Calculated properties

compound, symmetry, functional, result
TaSc₂Ba₃O₉, P3̄m1, r²SCAN, N(EF) 0.29 per eV per atom
Ba2AgIn4Sn3, P-4m2, r²SCAN, average Ba Bader charge 1.30 e; average Ag Bader charge -0.60 e; average In Bader charge -0.08 e; average Sn Bader charge -0.56 e
P₄O₉, R3̄c, r2SCAN+rVV10, P 3p orbital occupancy per atom 1.3; mean energy of the filled phosphorus 3p states measured from the valence band edge -5.69 eV; O 2p orbital occupancy per atom 4.9; mean energy of the filled oxygen 2p states measured from the valence band edge -3.77 eV
MnGd₆Si₂S₁₄, P3, r²SCAN, net spin moment 0.00 μ_B/atom
TiUAlO₆, P3̄1c, r2SCAN+U, average volume per atom 11.2 Å3/atom
NbTeS₄, P1̄, r2SCAN+rVV10, m* of holes at 19° from the a-axis 0.82 m_e; hole effective mass at 14 degrees from the crystallographic c direction 3.3 m_e; hole effective mass mh* at 12° from the b* axis 8.4 m_e
Bi₃Ca₈Sb₃, C2, r2SCAN+rVV10, shear modulus of elasticity 19.6 GPa; E-modulus 50.6 GPa; Poisson ratio (ν) 0.29; density 5.07 g cm⁻³; bulk modulus 40.7 GPa; AU 0.52
MgGeBr₄, C2/m, r2SCAN+rVV10, electron effective mass along b 0.31 m_e; electron effective mass along a direction 3° from [001] 0.42 m_e; me* (3° from a*) 2.8 m_e